Simulation summary

cubic ReO3 in Pm-3m, V substituting for Re, 1 in 8 by r2SCAN+SOC (remark: doubtful: the k-mesh, or the interpolation on it, may be too coarse) → average DOS within approximately ±0.4 eV of the Fermi level 0.204 states/eV per atom
Hg3Zn2CdS3Se3 in P31m, (10-10) surface, 18.5 Å film by r2SCAN → γ$_{surf}$ 0.3 J m-2